Computed values

* TiIrO4 in Cmmm, no. 65, (010)-oriented surface, 12.9 Å thick film: GGA-PBE DOS within ~0.2 eV of E_F 0.472 states/eV per atom
* HfNbS4 in P2/m, sheet, 4 layers: GGA-PBEsol (remark: doubtful) DOS within ~0.2 eV of E_F 0.405 states/eV per atom
* Heusler LaCu2In, (110)-oriented surface, 4.8 Å thick film: r²SCAN DOS within ~0.2 eV of E_F 0.563 states/eV per atom
* Mg3RuC4 in Immm, no. 71, (100)-oriented surface, 8.5 Å thick film: PW91 DOS within ~0.2 eV of E_F 0.370 states/eV per atom
* HfZrC2 in P4/mmm, no. 123, (110)-oriented surface, 4.7 Å thick film: GGA-PBE (remark: doubtful) DOS within ~0.2 eV of E_F 0.078 states/eV per atom
* IrO2, (100)-cut slab, thickness ~11 Å, Se replacing the outermost O atoms: RPBE DOS within ~0.2 eV of E_F 0.677 states/eV per atom
* Ru2GeSi in P4/mmm, no. 123, (110)-oriented surface, 4.2 Å thick film: r²SCAN DOS within ~0.2 eV of E_F 0.709 states/eV per atom
* C40 TaGe2, (0001)-oriented surface, 9.0 Å thick film: GGA-PBEsol DOS within ~0.2 eV of E_F 0.807 states/eV per atom
* CrSn2 in P6422, (0001) surface, 9.9 Å film: GGA-PBEsol DOS within ~0.2 eV of E_F 0.802 states/eV per atom, spin polarisation near the Fermi level 1.25 %, maximum atom-resolved spin moment 3.367 μ_B
* WSiC2 in R3m, no. 160: GGA-PBE DOS within ~0.2 eV of E_F 0.397 states/eV per atom, average band velocity magnitude at E_F 3.364 10⁵ m/s
* InSn in C2/m, no. 12, (010)-oriented surface, 5.7 Å thick film: AM05 (remark: doubtful: the average over energy may be far from the value at the Fermi level itself, and can even change the other way) DOS within ~0.2 eV of E_F 0.398 states/eV per atom
* PtPdGeSi in Pmn21, no. 31, (100)-oriented surface, 7.2 Å thick film: GGA-PBEsol DOS within ~0.2 eV of E_F 0.393 states/eV per atom
* Au, (311) film, about 12 Å thick: GGA-PBE DOS within ~0.2 eV of E_F 0.303 states/eV per atom
* HfVSe4 in C2/m: GGA-PBEsol DOS within ~0.2 eV of E_F 0.519 states/eV per atom, spin polarisation near the Fermi level 68.09 %, maximum atom-resolved spin moment 1.125 μ_B
* PtTe2 in P-3m1, (11-20) surface, 4.1 Å film: LDA DOS within ~0.2 eV of E_F 0.533 states/eV per atom
* VSnS2Se2 in Pm, no. 6, 2D form, 2L: LDA DOS within ~0.2 eV of E_F 0.506 states/eV per atom
* PtCu2 in P-3m1, no. 164, (11-20)-oriented surface, 4.0 Å thick film: LDA (VWN) DOS within ~0.2 eV of E_F 0.867 states/eV per atom
* SiSn in P63/mmc, no. 194, (11-20)-oriented surface, 7.6 Å thick film: GGA-PBEsol DOS within ~0.2 eV of E_F 0.528 states/eV per atom
* PtCu, (11-20)-cut slab, ~10 Å thick ({110} of the parent cubic lattice), outermost Cu replaced by Ag: r²SCAN DOS within ~0.2 eV of E_F 0.526 states/eV per atom
* AuCu5, (001)-cut slab, ~13 Å thick ({111} of the parent cubic lattice), outermost Cu replaced by Mg: r²SCAN DOS within ~0.2 eV of E_F 0.343 states/eV per atom
* TiNb4AlC2 in P-6m2, no. 187: GGA-PBEsol DOS within ~0.2 eV of E_F 0.797 states/eV per atom
* 1T-PtSe2 in P-3m1, sheet, 5 layers: GGA-PBE DOS within ~0.2 eV of E_F 0.197 states/eV per atom
* BaNi2As2 in C2/m, (110) surface, 11.8 Å film: GGA-PBE DOS within ~0.2 eV of E_F 0.602 states/eV per atom
* CaNiGeH in P4/nmm, no. 129: GGA-PBE DOS within ~0.2 eV of E_F 0.356 states/eV per atom